Calculated properties

With rev-vdW-DF2, we obtain for the band of the O-H stretch of OH bonded to Hf (one mode per cell) at the reacting site before the step O-H* + MoO2Cl2 → O-MoO2Cl* + HCl on hydroxylated monoclinic HfO2(-111), with 2.3 terminal OH and 2.3 bridging OH per nm² (1.3 nm² cell) (remark: not checked against measurements) an IR band intensity per simulation cell (electric field along the surface normal) of 12 km/mol. With harmonic transition-state theory on r2SCAN+rVV10//rev-vdW-DF2, we obtain for Mo(CH3)Cl3* + H* → MoCl3* + CH4* on Mo(110) (remark: the same calculation in rev-vdW-DF2 missed its lab check on barriers; a bond is so stretched that an adsorbate may be little more than its pieces; probably too high; only an estimate, as no saddle converged; further bonds break past the saddle) a log10 of the forward rate constant in s⁻¹ at 200 °C, per site at unit coverages of 1.7, a log10 of the forward rate constant in s⁻¹ at 300 °C, per site at unit coverages of 3.9 and a log10 of the forward rate constant in s⁻¹ at 400 °C, per site at unit coverages of 5.4. With r²SCAN, we obtain for migration of the Al_B–Vac_B pair in c-boron nitride (path: the lowest for long-range travel, charge -3) (remark: a rival form or path lies close; not checked against measurements) a migration volume ΔV_m = ∂E_m/∂P of 0.3 Å³, a strain derivative of the migration barrier for biaxial strain in the (001) plane (tensile positive), minimum over orientations of -117 meV/%, a biaxial strain sensitivity of the activation energy for migration, (001) plane, tension positive, signed maximum over orientations of 176 meV/%, a lowest (signed) strain coefficient of the migration energy among orientations, under uniaxial tension along [110] of -86 meV/% and a (∂E_m/∂ε)_max over orientations, uniaxial stress along [110], tension positive of 101 meV/%. Calculations on the Mo_Si defect in tetragonal molybdenum disilicide with PBEsol (remark: not checked against measurements) yield an algebraically smallest eigenvalue of P_ij, the elastic dipole tensor (positive if the crystal expands) of 6.9 eV, an intermediate eigenvalue of the elastic dipole tensor (positive for lattice expansion) of 8.1 eV and an elastic dipole tensor, max. principal value (> 0 for expansion) of 11.7 eV. Calculations on aqueous acid attack by H3O⁺ on cluster-modeled GaN (GaCl2(H2O)-NH2) with hydrolytic Ga-N bond rupture (1 M etchant, +3 explicit H2O, hydrolytic cleavage) with ωB97M-V/SMD//B3LYP-D4 (remark: this method missed its lab check; the metal has fewer neighbors than in many solids, so may react far more easily than its film; the metal may hold too few waters; ωB97M-V's barriers on metals are below measured ones) yield a Gibbs free energy of activation ΔG‡ at 25 °C for the greatest climb from the reactants or any previously reached minimum of 57.4 kJ mol⁻¹ and a lg(k/s⁻¹) per bond from Eyring theory at 25 °C and c(etchant) = 1 mol/L of 2.7. Calculations on an O atom (neighbours Zn at 1.97 Å (which has 4 O), In at 2.13 Å (5 O), In at 2.22 Å (4 O), In at 2.35 Å (6 O); 2.66 Å from the defect) at an O vacancy (charge 0; the missing O was bonded to 3 In and 1 Ga; nearest metals In at 2.0 Å, In at 2.1 Å, In at 2.3 Å, Ga at 2.6 Å and In at 3.5 Å) in amorphous phase of In-Ga-Zn-O with 5:1:3 cation stoichiometry with r²SCAN (remark: such values missed their lab check; a learned potential made the glass; it may ionize in a larger cell) yield a C_Q (e²qQ/h) of ¹⁷O of 3.49 MHz and an EFG tensor asymmetry of 0.49. With rev-vdW-DF2, we obtain for CH3 adlayer on the Ru(10-15) surface (supercell area of 1.35 nm²) a work function at an adsorbate density of 5.9 nm⁻² of 4.08 eV, an average Bader charge per adsorbate at a coverage of 5.9 nm⁻² of -0.30 e, a work function at an adsorbate density of 7.4 nm⁻² of 4.05 eV, an average Bader charge per adsorbate at a coverage of 7.4 nm⁻² of -0.30 e, a work function at an adsorbate density of 8.9 nm⁻² of 3.98 eV and an average Bader charge per adsorbate at a coverage of 8.9 nm⁻² of -0.30 e. Calculations on layered hexagonal (held flat) Ga0.75Sc0.25N with Lu on 4.17% of the cation sites (stress-free, one quasi-random Ga34Sc12Lu2N48 cell) with r²SCAN (remark: the same calculation in HSE06 missed its lab check) yield a calculated bandgap (counting any defect levels) of 1.88 eV.